Relaxed structures from a DFT study of N on As's site at the Ga core of the perfect 60° dislocation in GaAs (F-43m)

They can include metastable forms and reference structures, such as a clean host or a free molecule. Learned potentials proposed many of the starting structures, and made any amorphous part.

The defect in the dipole's cell (As287Ga288N, charge -2), relaxed in r2SCAN:
576
Lattice="18.9511 -19.7375 -0.8986 22.6495 19.7375 0.508 0 0 16.0337" pbc="T T T"
As 23.053 -3.669 0.011
Ga 18.342 -2.875 -0.001
Ga 25.366 -2.799 -0.002
Ga 23.202 -6.13 0.143
As 16.105 -3.753 0.087
As 20.644 -16.854 0.212
Ga 23.024 -16.015 0.208
As 23.192 -13.546 0.238
As 25.616 -10.251 0.235
Ga 20.933 -9.433 0.224
As 20.892 -6.972 0.163
As 27.977 -6.879 0.217
Ga 16.267 -6.195 0.225
Ga 16.104 -16.039 0.268
As 16.269 -13.583 0.326
Ga 18.574 -12.736 0.266
Ga 25.556 -12.744 0.253
As 18.627 -10.278 0.267
Ga 27.96 -9.398 0.275
Ga 30.326 -5.959 0.33
As 30.378 -3.439 0.324
Ga 14.059 -9.492 0.387
As 14.012 -7.067 0.391
Ga 11.648 -3.025 0.415
As 11.14 -0.649 0.386
As 11.777 -10.308 0.51
Ga 32.875 -2.753 0.545
Ga 9.474 -6.381 0.619
As 7.164 -7.067 0.722
As 9.474 -3.995 0.743
As 40.432 -0.431 0.668
Ga 35.914 0.43 0.709
As 33.527 -0.333 0.762
As 36.443 2.861 0.837
Ga 5.173 -2.858 0.878
Ga 32.081 3.923 1.011
Ga 34.421 7.018 0.96
As 5.711 -0.439 1.075
Ga 8.137 0.333 1.068
Ga 1.2 0.445 1.051
As 8.82 2.75 1.139
As 29.867 3.019 1.13
As 32.112 6.321 1.052
Ga 27.57 7.028 1.21
As 27.527 9.46 1.245
Ga 29.813 10.257 1.156
Ga 11.355 3.462 1.265
Ga 25.513 3.64 1.302
As 11.314 6.016 1.253
As 25.333 6.121 1.309
Ga 13.652 6.938 1.329
As 13.658 9.459 1.29
Ga 22.977 10.283 1.349
Ga 25.336 13.584 1.341
As 23.236 2.858 1.45
As 18.405 6.156 1.402
Ga 20.716 6.979 1.388
As 20.672 9.444 1.374
Ga 16.004 10.281 1.356
As 23.03 12.741 1.384
As 16.069 12.767 1.371
Ga 18.427 13.563 1.406
As 25.508 16.039 1.422
As 14.445 -0.541 1.546
As 16.253 2.84 1.457
Ga 18.561 3.688 1.474
As 18.627 16.026 1.47
Ga 20.997 16.869 1.471
Ga 23.778 0.432 1.605
As 21.468 -0.417 1.7
Ga 16.676 0.389 1.665
As 28.253 -0.446 1.795
As 19.539 -3.698 2.023
Ga 21.822 -2.861 1.978
As 26.654 -3.637 2.06
Ga 14.935 -2.928 2.072
Ga 30.211 0.802 2.136
Ga 19.529 -16.019 2.224
Ga 22.037 -12.723 2.242
As 22.096 -10.258 2.231
Ga 24.426 -9.432 2.228
As 17.43 -7.006 2.228
As 24.4 -6.961 2.165
Ga 19.711 -6.155 2.158
Ga 26.726 -6.098 2.195
As 17.193 -16.88 2.259
As 19.707 -13.559 2.263
Ga 15.173 -12.732 2.346
As 29.12 -10.298 2.301
Ga 17.484 -9.454 2.276
Ga 29.025 -2.701 2.285
As 15.2 -10.296 2.375
As 31.489 -6.885 2.356
Ga 12.871 -6.271 2.412
As 12.754 -3.856 2.398
Ga 10.634 -9.534 2.537
Ga 33.865 -6.119 2.481
As 34.036 -3.64 2.544
As 10.614 -7.133 2.597
Ga 36.459 -2.865 2.588
As 36.986 -0.434 2.699
Ga 39.356 0.421 2.685
Ga 6.077 -6.219 2.751
Ga 8.463 -3.1 2.79
Ga 32.541 0.717 2.786
As 6.162 -3.784 2.854
Ga 35.442 3.779 2.863
As 35.533 6.204 2.943
As 2.275 -0.412 3.049
As 33.156 3.073 2.979
As 9.047 -0.729 3.094
Ga 4.651 0.44 3.078
As 5.203 2.87 3.109
Ga 7.651 3.631 3.139
Ga 28.749 3.861 3.139
Ga 30.986 7.092 3.08
As 30.962 9.498 3.142
As 7.759 6.125 3.164
As 28.714 6.277 3.213
Ga 10.139 6.911 3.236
As 12.663 2.712 3.305
Ga 24.185 6.969 3.317
As 24.121 9.432 3.33
Ga 12.494 10.333 3.282
Ga 26.4 10.284 3.264
As 26.431 12.726 3.323
Ga 13.14 0.238 3.423
As 26.6 2.845 3.381
Ga 14.985 3.644 3.415
Ga 22.065 3.69 3.447
As 14.874 6.131 3.356
As 21.892 6.151 3.388
Ga 17.205 6.972 3.391
As 17.179 9.449 3.366
Ga 19.51 10.267 3.377
As 19.575 12.733 3.405
Ga 21.902 13.572 3.394
Ga 24.436 16.89 3.443
As 19.78 2.858 3.494
As 22.101 16.03 3.465
As 17.934 -0.435 3.698
As 24.87 -0.428 3.74
Ga 20.216 0.411 3.664
Ga 27.141 0.422 3.762
As 23.034 -3.696 4.019
Ga 18.348 -2.871 4.002
Ga 25.351 -2.863 3.998
As 16.109 -3.748 4.093
As 20.642 -16.855 4.22
Ga 23.022 -16.018 4.217
As 23.189 -13.55 4.247
As 25.61 -10.26 4.244
Ga 20.929 -9.442 4.232
As 20.881 -6.982 4.173
As 27.968 -6.905 4.229
Ga 16.273 -6.19 4.232
Ga 23.19 -6.155 4.151
Ga 16.112 -16.038 4.279
As 16.271 -13.582 4.336
Ga 25.554 -12.75 4.263
Ga 18.575 -12.738 4.276
As 18.624 -10.281 4.277
Ga 27.958 -9.416 4.289
Ga 30.32 -5.989 4.341
As 30.377 -3.459 4.315
Ga 14.067 -9.484 4.395
As 14.016 -7.06 4.398
Ga 11.647 -3.022 4.423
As 11.137 -0.647 4.391
As 11.783 -10.296 4.519
Ga 32.892 -2.746 4.546
Ga 9.475 -6.377 4.629
As 7.164 -7.06 4.732
As 40.435 -0.432 4.679
As 33.511 -0.319 4.746
Ga 35.911 0.435 4.709
As 9.473 -3.992 4.753
As 36.453 2.864 4.847
Ga 5.174 -2.86 4.885
Ga 32.121 3.952 5.014
Ga 34.434 7.032 4.969
As 5.711 -0.44 5.083
Ga 8.136 0.332 5.077
Ga 1.202 0.444 5.061
As 8.82 2.749 5.147
As 32.123 6.345 5.066
As 29.887 3.09 5.15
Ga 27.563 7.052 5.233
Ga 29.814 10.266 5.169
Ga 11.356 3.462 5.272
As 11.313 6.015 5.262
As 25.314 6.167 5.335
Ga 13.652 6.934 5.342
As 13.658 9.453 5.306
As 27.524 9.478 5.258
Ga 22.979 10.28 5.335
Ga 25.338 13.579 5.345
Ga 25.458 3.71 5.366
As 18.405 6.154 5.402
Ga 20.715 6.98 5.385
As 20.672 9.443 5.375
Ga 16.006 10.274 5.368
As 23.032 12.738 5.381
As 16.072 12.759 5.386
Ga 18.43 13.559 5.416
As 25.509 16.035 5.429
As 14.448 -0.542 5.54
As 16.248 2.84 5.456
As 23.21 2.856 5.478
Ga 18.556 3.686 5.47
As 18.632 16.022 5.484
Ga 21.001 16.868 5.482
Ga 16.681 0.389 5.648
As 21.376 -0.434 5.736
Ga 23.644 0.415 5.686
As 28.265 -0.349 5.937
As 19.528 -3.709 6.031
Ga 21.808 -2.873 5.988
As 26.622 -3.639 6.079
Ga 14.936 -2.927 6.078
Ga 30.266 0.906 6.134
Ga 19.531 -16.019 6.234
As 22.095 -10.259 6.24
Ga 24.427 -9.435 6.238
As 17.425 -7.01 6.238
As 24.397 -6.962 6.177
Ga 19.704 -6.163 6.169
Ga 26.728 -6.112 6.206
Ga 28.973 -2.744 6.224
As 17.196 -16.881 6.271
As 19.707 -13.56 6.274
Ga 22.038 -12.724 6.252
As 29.12 -10.303 6.315
Ga 17.483 -9.457 6.286
Ga 15.175 -12.732 6.356
As 15.199 -10.296 6.384
As 31.482 -6.879 6.376
Ga 12.873 -6.269 6.42
As 12.754 -3.854 6.406
Ga 10.636 -9.53 6.547
Ga 33.862 -6.118 6.488
As 10.616 -7.129 6.606
As 34.029 -3.637 6.552
Ga 36.458 -2.863 6.597
As 36.977 -0.431 6.704
Ga 39.353 0.421 6.692
Ga 6.078 -6.216 6.763
Ga 8.464 -3.098 6.8
Ga 32.581 0.722 6.792
As 6.162 -3.781 6.864
Ga 35.454 3.784 6.872
As 33.167 3.082 6.988
As 35.535 6.207 6.953
As 9.049 -0.728 7.103
As 2.277 -0.414 7.058
Ga 4.653 0.439 7.087
As 5.203 2.869 7.117
Ga 7.652 3.629 7.148
Ga 30.989 7.099 7.095
Ga 28.744 3.883 7.175
As 7.76 6.123 7.174
As 28.711 6.295 7.229
Ga 10.14 6.906 7.248
As 30.963 9.505 7.153
As 12.665 2.711 7.313
Ga 24.151 7.024 7.324
As 24.108 9.469 7.335
Ga 12.493 10.333 7.297
Ga 26.399 10.291 7.282
As 26.431 12.732 7.335
Ga 13.15 0.238 7.427
As 26.574 2.907 7.412
Ga 14.988 3.641 7.424
As 14.877 6.13 7.367
As 21.875 6.163 7.394
Ga 17.21 6.967 7.399
As 17.183 9.444 7.376
Ga 19.514 10.263 7.384
As 19.579 12.729 7.413
Ga 21.907 13.566 7.399
Ga 24.439 16.888 7.45
As 19.747 2.863 7.5
Ga 22.024 3.704 7.459
As 22.105 16.024 7.472
As 17.876 -0.447 7.704
Ga 20.13 0.413 7.679
As 24.817 -0.42 7.765
Ga 27.047 0.504 7.898
As 23.022 -3.694 8.032
Ga 18.339 -2.878 8.012
Ga 25.333 -2.85 8.032
As 16.102 -3.755 8.102
As 20.644 -16.856 8.23
Ga 23.023 -16.018 8.226
Ga 20.928 -9.443 8.243
As 20.879 -6.983 8.184
As 27.964 -6.895 8.243
Ga 16.268 -6.196 8.243
Ga 23.188 -6.155 8.165
Ga 16.112 -16.039 8.29
As 16.27 -13.583 8.347
As 23.19 -13.549 8.256
Ga 18.574 -12.738 8.286
Ga 25.555 -12.749 8.273
As 18.623 -10.282 8.287
As 25.611 -10.258 8.254
Ga 27.959 -9.413 8.3
Ga 30.303 -5.95 8.348
As 30.329 -3.389 8.317
Ga 14.063 -9.488 8.404
As 14.012 -7.064 8.408
Ga 11.648 -3.022 8.431
As 11.144 -0.645 8.395
As 11.78 -10.301 8.528
Ga 32.877 -2.735 8.546
Ga 9.476 -6.377 8.639
As 7.165 -7.061 8.743
As 40.434 -0.434 8.685
Ga 35.911 0.437 8.72
As 9.474 -3.992 8.762
As 33.509 -0.319 8.758
Ga 5.175 -2.857 8.895
As 36.453 2.864 8.859
Ga 32.112 3.943 9.023
Ga 34.429 7.027 8.978
As 5.713 -0.438 9.093
Ga 8.139 0.333 9.086
Ga 1.202 0.443 9.068
As 32.118 6.338 9.077
As 8.822 2.75 9.157
As 29.881 3.081 9.165
Ga 29.813 10.265 9.182
Ga 11.359 3.461 9.283
As 11.316 6.015 9.273
As 25.282 6.237 9.329
Ga 27.56 7.048 9.258
As 13.659 9.46 9.32
As 27.524 9.476 9.274
Ga 25.391 3.808 9.351
As 18.402 6.154 9.416
Ga 13.654 6.936 9.353
Ga 20.711 6.981 9.403
As 20.671 9.445 9.388
Ga 16.008 10.277 9.376
Ga 22.973 10.289 9.355
As 23.031 12.744 9.395
As 16.071 12.763 9.393
Ga 18.431 13.559 9.423
Ga 25.338 13.584 9.357
As 25.509 16.039 9.439
As 16.245 2.838 9.47
As 23.174 2.876 9.473
Ga 18.55 3.687 9.491
As 18.631 16.022 9.491
Ga 21.002 16.864 9.489
As 14.438 -0.545 9.557
As 21.298 -0.437 9.722
Ga 16.666 0.387 9.671
Ga 23.541 0.427 9.669
As 19.522 -3.713 10.042
Ga 21.799 -2.867 10.005
As 26.616 -3.618 10.094
Ga 14.933 -2.932 10.089
As 28.161 -0.274 10.069
Ga 19.532 -16.019 10.243
Ga 24.429 -9.428 10.248
As 17.422 -7.015 10.248
As 24.397 -6.953 10.189
Ga 19.702 -6.166 10.182
Ga 26.724 -6.093 10.219
Ga 30.212 0.913 10.216
As 17.196 -16.881 10.281
As 19.709 -13.559 10.283
Ga 22.039 -12.722 10.261
As 22.097 -10.256 10.25
As 29.122 -10.293 10.325
Ga 17.479 -9.461 10.297
Ga 28.948 -2.672 10.267
Ga 15.168 -12.737 10.366
As 15.194 -10.302 10.394
As 31.473 -6.84 10.385
Ga 12.869 -6.274 10.431
As 12.751 -3.859 10.415
Ga 33.861 -6.105 10.493
Ga 10.631 -9.538 10.557
As 10.613 -7.136 10.616
As 34.02 -3.626 10.556
Ga 36.453 -2.861 10.601
As 36.982 -0.432 10.71
Ga 39.356 0.42 10.698
Ga 6.078 -6.214 10.772
Ga 8.465 -3.097 10.809
Ga 32.555 0.711 10.793
As 6.163 -3.78 10.873
Ga 35.441 3.776 10.883
As 33.154 3.064 10.993
As 35.527 6.198 10.962
As 9.051 -0.728 11.112
As 2.276 -0.412 11.066
Ga 4.653 0.441 11.095
As 5.205 2.871 11.127
Ga 30.978 7.085 11.11
Ga 7.654 3.632 11.157
Ga 28.733 3.838 11.217
As 7.762 6.127 11.183
As 28.71 6.264 11.247
As 30.961 9.492 11.164
As 12.666 2.71 11.325
As 26.489 3.034 11.349
Ga 10.142 6.912 11.257
Ga 26.398 10.295 11.293
Ga 12.489 10.358 11.304
As 26.43 12.735 11.345
Ga 13.146 0.236 11.444
Ga 14.988 3.64 11.437
As 14.879 6.128 11.376
As 21.873 6.162 11.411
Ga 17.21 6.969 11.413
Ga 24.144 7.03 11.354
As 17.184 9.447 11.386
As 24.106 9.474 11.353
Ga 19.514 10.266 11.396
As 19.578 12.731 11.423
Ga 21.906 13.567 11.413
As 19.753 2.864 11.519
Ga 22.035 3.701 11.49
As 22.104 16.026 11.483
Ga 24.438 16.89 11.46
As 17.879 -0.446 11.726
As 24.671 -0.406 11.694
Ga 20.137 0.415 11.708
As 23.03 -3.682 12.045
Ga 18.336 -2.88 12.025
Ga 25.331 -2.793 12.036
Ga 26.798 0.694 11.959
As 16.099 -3.761 12.112
As 20.645 -16.854 12.239
Ga 23.025 -16.014 12.235
As 20.884 -6.979 12.194
As 27.975 -6.872 12.248
Ga 23.192 -6.139 12.179
Ga 16.109 -16.039 12.298
As 23.193 -13.544 12.265
Ga 18.575 -12.737 12.294
Ga 25.557 -12.741 12.282
As 18.626 -10.281 12.295
As 25.616 -10.247 12.263
Ga 20.931 -9.438 12.253
Ga 27.962 -9.396 12.309
Ga 16.261 -6.204 12.252
As 16.27 -13.584 12.355
Ga 14.046 -9.508 12.413
As 14.004 -7.079 12.416
Ga 30.303 -5.895 12.365
As 30.313 -3.319 12.373
Ga 11.649 -3.023 12.441
As 11.142 -0.648 12.411
As 11.761 -10.337 12.536
Ga 9.476 -6.377 12.647
Ga 32.86 -2.725 12.551
As 40.433 -0.433 12.694
Ga 35.913 0.437 12.723
As 7.165 -7.059 12.751
As 9.474 -3.992 12.77
As 33.519 -0.314 12.757
Ga 5.174 -2.857 12.904
As 36.449 2.863 12.867
Ga 32.008 3.828 13.022
Ga 34.391 6.981 12.986
As 5.713 -0.438 13.101
Ga 8.138 0.333 13.094
Ga 1.201 0.445 13.077
As 32.08 6.249 13.079
As 8.822 2.75 13.166
As 29.823 2.795 13.16
Ga 29.813 10.268 13.188
Ga 11.358 3.461 13.292
As 11.316 6.015 13.28
Ga 27.561 7.053 13.261
As 13.66 9.46 13.317
As 27.525 9.48 13.28
Ga 25.439 3.811 13.415
As 18.405 6.154 13.429
As 25.287 6.238 13.355
Ga 13.654 6.937 13.357
Ga 20.715 6.983 13.418
As 20.671 9.446 13.4
Ga 16.007 10.282 13.382
Ga 22.975 10.284 13.375
As 23.031 12.741 13.409
As 16.069 12.768 13.398
Ga 18.429 13.562 13.431
Ga 25.337 13.585 13.367
As 25.509 16.039 13.448
As 16.249 2.838 13.484
As 23.213 2.858 13.49
Ga 18.555 3.686 13.506
As 18.627 16.025 13.497
Ga 20.999 16.867 13.498
As 14.443 -0.544 13.572
Ga 16.674 0.388 13.691
Ga 23.579 0.387 13.732
As 21.316 -0.433 13.759
Ga 21.802 -2.864 14.017
As 19.524 -3.712 14.052
As 26.696 -3.51 14.089
Ga 14.934 -2.932 14.099
As 24.434 -6.912 14.194
Ga 19.7 -6.165 14.188
Ga 26.77 -6.015 14.217
As 17.197 -16.879 14.288
Ga 19.533 -16.015 14.251
As 19.714 -13.553 14.29
Ga 22.046 -12.71 14.269
As 29.123 -10.295 14.328
As 22.111 -10.24 14.258
Ga 17.476 -9.462 14.303
Ga 24.446 -9.398 14.256
As 17.421 -7.016 14.256
Ga 15.16 -12.743 14.371
As 15.191 -10.307 14.401
As 31.481 -6.86 14.373
Ga 12.868 -6.276 14.437
As 12.752 -3.861 14.424
Ga 29.022 -2.454 14.39
Ga 27.137 0.377 14.383
Ga 30.221 0.53 14.359
Ga 33.86 -6.102 14.499
N 28.791 -0.58 14.539
Ga 10.629 -9.543 14.561
As 10.612 -7.14 14.622
As 34.019 -3.623 14.56
Ga 36.448 -2.86 14.608
As 36.978 -0.43 14.72
Ga 39.352 0.422 14.707
Ga 6.077 -6.214 14.779
Ga 8.464 -3.098 14.817
Ga 32.588 0.683 14.819
As 6.162 -3.78 14.882
Ga 35.415 3.76 14.887
As 33.122 3.051 15.003
As 35.519 6.186 14.968
As 9.05 -0.728 15.12
As 2.275 -0.412 15.075
Ga 4.652 0.44 15.103
As 5.204 2.871 15.135
Ga 28.744 3.801 15.135
Ga 30.976 7.073 15.099
Ga 7.652 3.632 15.164
As 7.762 6.126 15.19
As 28.718 6.232 15.226
As 30.96 9.483 15.164
As 12.665 2.71 15.334
As 26.6 2.784 15.29
Ga 10.141 6.912 15.263
Ga 12.492 10.349 15.3
Ga 26.398 10.294 15.3
Ga 14.988 3.641 15.446
As 14.878 6.13 15.383
As 21.883 6.16 15.422
Ga 17.209 6.971 15.42
Ga 24.163 7.01 15.382
As 17.182 9.449 15.393
As 24.112 9.46 15.373
Ga 19.512 10.267 15.406
As 19.576 12.733 15.431
As 26.43 12.734 15.354
Ga 21.904 13.568 15.423
Ga 13.145 0.237 15.454
As 19.769 2.862 15.531
Ga 22.053 3.697 15.473
As 22.102 16.026 15.491
Ga 24.437 16.89 15.468
As 25.044 -0.368 15.638
As 17.898 -0.44 15.747
Ga 20.163 0.412 15.736
